## Y3Cu4Ga4 (Immm)
r²SCAN results
width of hyperbolic range: 0.00 eV
mean interband ε2 from 800 to 2500 nm: 30

## Cs2SrCd2S4 (C2/m)
r2SCAN+rVV10 results
electrons per atom (filled shells, Cs 5p): 6.0
band centre from the valence band top (filled shells, Cs 5p): -7.89 eV
electrons per atom (filled shells, Cd 4d): 10
band centre from the valence band top (filled shells, Cd 4d): -7.79 eV
electrons per atom (filled shells, S 3p): 5.3
band centre from the valence band top (filled shells, S 3p): -1.42 eV

## Y2NiRh (Amm2)
r²SCAN results
elastic constant (C11): 119 GPa
elastic constant (C12): 80.2 GPa
elastic constant (C13): 84.7 GPa
elastic constant (C22): 119 GPa
elastic constant (C23): 64.2 GPa
elastic constant (C33): 125 GPa

## CmAs (Fm-3m)
r2SCAN+rVV10 results
states at the Fermi level: 0.082 per eV per atom